First-principles data

formula & space group & case & functional & remark & result \\
\hline
monoclinic HfO2 & - & H_i–N_i center, charge -1, spin 1/2, about C1 symmetry, nucleus: O with 4 Hf at 2.10 to 2.28 Å and 1 H at 2.20 Å, 2.58 Å from the atom with the most spin & HSE06 & this charge is never the stable one & isotropic ¹⁷O hyperfine coupling a -9.84 MHz; axial ¹⁷O hyperfine coupling b (A∥ = a + 2b) -2.82 MHz; quadrupole coupling eQVzz/h of ¹⁷O -1.05 MHz; field-gradient asymmetry η 0.38; net spin on the atom (in its Voronoi cell) 0.016 electrons; net s spin on the atom (in its PAW sphere) 0.001 electrons \\
wurtzite GaN & P63mc & O on N's site next to a vacancy of Ga, charge -1, spin 1/2, about C1 symmetry, nucleus: O with 3 Ga at 1.89 to 1.90 Å, part of the defect, 3.63 Å from the atom with the most spin & r²SCAN on HSE06 geometries & in a test radical the isotropic part was over 25% off the all-electron value & isotropic ¹⁷O hyperfine coupling a 0.73 MHz; axial ¹⁷O hyperfine coupling b (A∥ = a + 2b) -0.34 MHz \\
corundum (Al2O3) & - & O_i center, charge +2, spin 1, about C1 symmetry, nucleus: O with 4 Al at 1.83 to 2.04 Å, 4.7 Å from the atom with the most spin & HSE06 & a lower, rearranged state exists; the ground state is unsure & isotropic ¹⁷O hyperfine coupling a -2.74 MHz; axial ¹⁷O hyperfine coupling b (A∥ = a + 2b) -3.91 MHz; quadrupole coupling eQVzz/h of ¹⁷O 2.26 MHz; field-gradient asymmetry η 0.64; net spin on the atom (in its Voronoi cell) 0.042 electrons; net s spin on the atom (in its PAW sphere) 0.001 electrons \\
alpha-quartz SiO2 & #154 & Re_Si center, charge -1, spin 2, about C2 symmetry, nucleus: O with 2 Si at 1.60 to 1.62 Å, 4.04 Å from the atom with the most spin, mean of 2 alike & DD-PBE0 on HSE06 geometries & the ground state is unsure & isotropic ¹⁷O hyperfine coupling a -0.72 MHz; axial ¹⁷O hyperfine coupling b (A∥ = a + 2b) -0.22 MHz; quadrupole coupling eQVzz/h of ¹⁷O -5.34 MHz; net spin on the atom (in its Voronoi cell) 0.003 electrons \\
InGaZnO4 & #10 & Ag_Ga center, Ga and Zn ordered in rows, charge +1, spin 1/2, about Cs symmetry, nucleus: O with 2 Ga at 1.89 to 1.91 Å and 1 Zn at 2.02 Å, 2.62 Å from the atom with the most spin, mean of 2 alike & HSE06 & - & isotropic ¹⁷O hyperfine coupling a -3.35 MHz; axial ¹⁷O hyperfine coupling b (A∥ = a + 2b) -5.66 MHz; quadrupole coupling eQVzz/h of ¹⁷O 4.80 MHz; field-gradient asymmetry η 0.58; net spin on the atom (in its Voronoi cell) 0.029 electrons; net s spin on the atom (in its PAW sphere) 0.001 electrons \\
hafnon (HfSiO4) & - & V_Si center, charge -2, spin 1, about C2 symmetry, nucleus: O with 2 Hf at 2.05 to 2.13 Å and 1 O at 2.22 Å, with the most spin, mean of 2 alike & DD-PBE0 on HSE06 geometries & this charge is never the stable one & isotropic ¹⁷O hyperfine coupling a -33.2 MHz; axial ¹⁷O hyperfine coupling b (A∥ = a + 2b) -65.5 MHz; quadrupole coupling eQVzz/h of ¹⁷O -14.8 MHz; net spin on the atom (in its Voronoi cell) 0.875 electrons \\
monoclinic Ga2O3 & - & C_O–F_O center, charge 0, spin 1/2, on the O site with 3 Ga at a mean 1.91 Å and the O site with 3 Ga at a mean 1.87 Å, about C1 symmetry, nucleus: O with 3 Ga at 1.80 to 1.98 Å, 2.89 Å from the atom with the most spin & HSE06 & this charge is never the stable one & isotropic ¹⁷O hyperfine coupling a -20.1 MHz; axial ¹⁷O hyperfine coupling b (A∥ = a + 2b) -5.27 MHz; quadrupole coupling eQVzz/h of ¹⁷O 6.78 MHz; field-gradient asymmetry η 0.10; net spin on the atom (in its Voronoi cell) 0.037 electrons; net s spin on the atom (in its PAW sphere) 0.002 electrons \\
Si2N2O & #36 & C_N–V_O center, charge 0, spin 1/2, about C1 symmetry, nucleus: O with 2 Si at 1.63 Å, 2.89 Å from the atom with the most spin & DD-PBE0 on HSE06 geometries & - & isotropic ¹⁷O hyperfine coupling a -6.14 MHz; axial ¹⁷O hyperfine coupling b (A∥ = a + 2b) -2.48 MHz; quadrupole coupling eQVzz/h of ¹⁷O -5.54 MHz; net spin on the atom (in its Voronoi cell) 0.015 electrons \\
cubic In2O3 & - & V_In–H_i center, charge -1, spin 1/2, on the In site with 6 O at a mean 2.19 Å, about C1 symmetry, nucleus: O with 4 In at 2.17 to 2.26 Å, 2.67 Å from the atom with the most spin & DD-PBE0 on HSE06 geometries & this charge is never the stable one & isotropic ¹⁷O hyperfine coupling a -11.1 MHz; axial ¹⁷O hyperfine coupling b (A∥ = a + 2b) -11.6 MHz; quadrupole coupling eQVzz/h of ¹⁷O -1.01 MHz; net spin on the atom (in its Voronoi cell) 0.063 electrons \\
wurtzite ZnO & #186 & P_O center, charge 0, spin 1/2, about C1 symmetry, nucleus: O with 4 Zn at 1.97 to 1.99 Å, 3.29 Å from the atom with the most spin & PBEsol on HSE06 geometries & - & isotropic ¹⁷O hyperfine coupling a -11.3 MHz; axial ¹⁷O hyperfine coupling b (A∥ = a + 2b) -6.83 MHz; quadrupole coupling eQVzz/h of ¹⁷O -0.56 MHz; net spin on the atom (in its Voronoi cell) 0.043 electrons \\
rock-salt MgO & - & P_O center, charge +2, spin 1/2, about C2 symmetry, nucleus: O with 6 Mg at 1.94 to 2.14 Å, 3.15 Å from the atom with the most spin, mean of 2 alike & HSE06 & this charge is never the stable one & isotropic ¹⁷O hyperfine coupling a 1.58 MHz; axial ¹⁷O hyperfine coupling b (A∥ = a + 2b) 0.07 MHz; quadrupole coupling eQVzz/h of ¹⁷O 1.14 MHz; field-gradient asymmetry η 0.48; net spin on the atom (in its Voronoi cell) -0.002 electrons; net p spin on the atom (in its PAW sphere) -0.001 electrons \\
C & #227 & O_C–V_C center, charge -1, spin 3/2, about Cs symmetry, nucleus: O with 2 C at 1.42 Å, part of the defect, 2.05 Å from the atom with the most spin & PBEsol on HSE06 geometries & the ground state is unsure & isotropic ¹⁷O hyperfine coupling a -54.1 MHz; axial ¹⁷O hyperfine coupling b (A∥ = a + 2b) -6.83 MHz; quadrupole coupling eQVzz/h of ¹⁷O -11.2 MHz; net spin on the atom (in its Voronoi cell) 0.145 electrons \\
monoclinic ZrO2 & - & Fe_Zr center, charge 0, spin 2, about C1 symmetry, nucleus: O with 3 Zr at 2.10 to 2.20 Å and 1 Fe at 2.31 Å, 2.31 Å from the atom with the most spin & HSE06 & the ground state is unsure & isotropic ¹⁷O hyperfine coupling a -9.62 MHz; axial ¹⁷O hyperfine coupling b (A∥ = a + 2b) -2.79 MHz; quadrupole coupling eQVzz/h of ¹⁷O -1.25 MHz; field-gradient asymmetry η 0.22; net spin on the atom (in its Voronoi cell) 0.054 electrons; net s spin on the atom (in its PAW sphere) 0.005 electrons \\
diamond cubic Si & #227 & In_Si–O_i center, charge 0, spin 1/2, about Cs symmetry, nucleus: O with 2 Si at 1.62 to 1.64 Å, part of the defect, 1.62 Å from the atom with the most spin & HSE06 & - & isotropic ¹⁷O hyperfine coupling a -37.7 MHz; axial ¹⁷O hyperfine coupling b (A∥ = a + 2b) -7.95 MHz; quadrupole coupling eQVzz/h of ¹⁷O -5.14 MHz; field-gradient asymmetry η 0.43; net spin on the atom (in its Voronoi cell) 0.055 electrons; net s spin on the atom (in its PAW sphere) 0.004 electrons \\
ordered Hf0.5Zr0.5O2 & #7 & C_O–V_O center, polar orthorhombic phase, Hf and Zr in alternate (001) planes, charge +3, spin 1/2, on the O site with 1 Hf and 2 Zr at a mean 2.11 Å and the O site with 2 Hf and 1 Zr at a mean 2.11 Å, about C1 symmetry, nucleus: O with 2 Hf at 2.11 to 2.26 Å and 2 Zr at 2.15 to 2.29 Å, 2.64 Å from the atom with the most spin & DD-PBE0 on HSE06 geometries & - & isotropic ¹⁷O hyperfine coupling a -12.0 MHz; axial ¹⁷O hyperfine coupling b (A∥ = a + 2b) -3.35 MHz; quadrupole coupling eQVzz/h of ¹⁷O -1.21 MHz; net spin on the atom (in its Voronoi cell) 0.022 electrons \\
rutile GeO2 & P42/mnm & F on O's site next to a vacancy of Ge, charge -2, spin 1/2, about Cs symmetry, nucleus: O with 3 Ge at 1.87 to 1.92 Å, 2.65 Å from the atom with the most spin, mean of 2 alike & r²SCAN on HSE06 geometries & in a test radical the isotropic part was over 25% off the all-electron value & isotropic ¹⁷O hyperfine coupling a -3.59 MHz; axial ¹⁷O hyperfine coupling b (A∥ = a + 2b) -4.56 MHz \\